Within r²SCAN, HfTi5Ga6 (Immm) is found to have a L* (CIELAB colour) of 74, an a* value of 1, a CIE b* of 2 and a chroma (C*_ab) of 2. GaLaSe2 (Pm, #6) was studied in HSE, where its computed E_g (direct) equals 1.72 eV and its computed electronic band gap E_g with SOC included equals 0.94 eV. claudetite II (As2O3) (P21/c) was studied in r2SCAN+rVV10, where its electron effective mass m* (in-plane) equals 0.82 m0, its electron DOS effective mass equals 1.8 m0, its effective density of states for electrons at T = 300 K equals 6e+19 per cm³, its CB1–CB2 separation equals 0.24 eV, its effective mass (holes) equals 1.7 m0 and its in-plane effective mass of holes equals 1.6 m0. Within r2SCAN+rVV10 shifted to the HSE06 gap, AlTlTe2 (C2/m, #12) is found to have a computed absorption edge offset above E_g of 0.76 eV, a threshold energy for direct absorption of 10 per micrometer of 2.46 eV, a linear absorption coefficient (direct transitions, 589 nm) of 1.3 per μm and an ideal solar cell efficiency for a 0.5 μm thick absorber with direct absorption only of 17.1 %. Within r2SCAN shifted to the HSE06 gap, TlRu(PO4)2 (R-3) is found to have a RI (long-wavelength limit) of 2.33, an electronic dielectric constant of 5.44, a 589 nm refractive index of 2.61, a birefringence Δn at long wavelengths of 0.057, an optical birefringence at 589 nm of 0.465 and a threshold energy for direct absorption of 1 per micrometer of 1.40 eV. Within r²SCAN, Cr2AlNa3S6 (C2/m, #12) is found to have a cell volume per atom of 18 Å³/atom. Au12Ag5Ba2 (R-3m, #166) was studied in r²SCAN, where its formation enthalpy equals -0.3 eV/atom. Within r²SCAN, Ag3NpSe4 (C2/m) is found to have a plasma frequency of 2.98 eV, a √⟨v_F²⟩ of 4.91 ×10⁵ m/s, a ρ_0λ product of 28.6 ×10⁻¹⁶ Ω m², a lowest plasma frequency ω_p of 1.91 eV, a Drude plasma energy (maximum over directions) of 4.30 eV and a product of resistivity and electron mean free path along the most favourable axis of 15.0 ×10⁻¹⁶ Ω m².